DFT results

cubic NiRhZnAl (space group F-43m, cubic)
functional: r²SCAN
states at the Fermi level: 0.45 per eV per atom

tetragonal Zr3Ni2Ru (space group P4/mmm, tetragonal)
functional: r²SCAN
states at the Fermi level: 0.77 per eV per atom

monoclinic Ag5SbTe6 (space group C2/m, monoclinic)
functional: r2SCAN+rVV10
states at the Fermi level: 0.50 per eV per atom

orthorhombic Y2Se5 (space group Cmcm, orthorhombic)
functional: r2SCAN+rVV10
states at the Fermi level: 0.14 per eV per atom

Sr2ZnSbO6 (space group P21/c)
functional: r²SCAN
states at the Fermi level: 0.53 per eV per atom

Tl2AgCuF8 (space group P-1)
functional: r2SCAN+U
states at the Fermi level: 0.11 per eV per atom

monoclinic Ca2Ru2Si2B (space group C2/m, monoclinic)
functional: r²SCAN
states at the Fermi level: 0.31 per eV per atom

cubic Sc2IrPt (space group Fm-3m, cubic)
functional: r²SCAN
states at the Fermi level: 0.50 per eV per atom